Calculated properties

Ba2ThPoO6 in R-3 | r²SCAN | closest Po–O contact distance 2.26 Å | closest Th–O contact distance 2.30 Å | closest Ba–O contact distance 2.68 Å
BaGeSe3 in C2/m | r2SCAN+rVV10 | avg. Bader vol. (Ba) 28.6 Å³ | avg. Bader vol. (Ge) 15.2 Å³ | avg. Bader vol. (Se) 34.1 Å³
qtz-C8H4F6N4Zn | r2SCAN+rVV10 | energy spacing of the two uppermost valence bands 0.00 eV
YCoB2 in Pnma | r²SCAN | number of 4d electrons per yttrium atom in filled states 2.1 | centroid of the occupied Y 4d PDOS (E_VBM = 0) -2.95 eV | number of 3d electrons per cobalt atom in filled states 7.8 | centroid of the occupied Co 3d PDOS (E_VBM = 0) -1.97 eV | number of 2p electrons per boron atom in filled states 2.6 | centroid of the occupied B 2p PDOS (E_VBM = 0) -3.90 eV
Y3Al4Sn2 in C2/m | r²SCAN | bulk resistivity times mean free path along the axis where the product is largest 31.7 ×10⁻¹⁶ Ω m²
Ca8CuN2 in C2/m | r²SCAN | ωp 2.27 eV | root-mean-square Fermi velocity 3.38 ×10⁵ m/s | λ × ρ0 34.3 ×10⁻¹⁶ Ω m² | plasma frequency along the direction where it is lowest 1.88 eV | max. plasma freq. 2.56 eV | best-axis ρλ 27.8 ×10⁻¹⁶ Ω m²
NaDyNiWO6 in P21 | r2SCAN+U | C11 243 GPa | C12 115 GPa | C13 98.9 GPa | C22 249 GPa | C23 104 GPa | C33 242 GPa
BaRh4B in P6/mmm | r²SCAN | avg. Bader vol. (Ba) 21.6 Å³ | avg. Bader vol. (Rh) 17.3 Å³ | avg. Bader vol. (B) 7.1 Å³
SrCaCuSb2 in Cmc21 | r2SCAN+rVV10 | number of 3d electrons per copper atom in filled states 9.8 | occupied Cu 3d band center relative to the Fermi level -2.54 eV | number of 5s electrons per antimony atom in filled states 1.8 | occupied Sb 5s band center relative to the Fermi level -8.77 eV | number of 5p electrons per antimony atom in filled states 4.6 | occupied Sb 5p band center relative to the Fermi level -1.76 eV
Sc3ZrRu in C2/m | r²SCAN | mean ε2 over 800–2500 nm (interband only, no Drude term) 38
lacroixite (NaAl(PO4)F) | r²SCAN | number of 3p electrons per aluminum atom in filled states 0.7 | centroid of the occupied Al 3p PDOS (E_VBM = 0) -5.71 eV | number of 3p electrons per phosphorus atom in filled states 1.1 | centroid of the occupied P 3p PDOS (E_VBM = 0) -5.27 eV | number of 2p electrons per oxygen atom in filled states 5.1 | centroid of the occupied O 2p PDOS (E_VBM = 0) -2.81 eV
Rb2Pt(H2O2)(CN)4 in C2/c | r²SCAN | O NQCC (absolute value) 17.3 MHz | highest O NQR frequency 4.78 MHz | principal EFG component Vzz at the H site 3.08 ×10²¹ V/m² | ηQ(H) 0.23 | H NQCC (absolute value) 0.213 MHz | highest H NQR frequency 0.172 MHz